Ga<sub>2</sub>O<sub>7</sub>Sc<sub>2</sub>Zn (P-6m2) / DFT (r2SCAN) / net magnetization: 0.00 Bohr magnetons per atom
Al<sub>8</sub>LaSr<sub>3</sub> (Pmm2) / DFT (r2SCAN) (remark: the magnetic order is undecided) / net magnetization: 0.07 Bohr magnetons per atom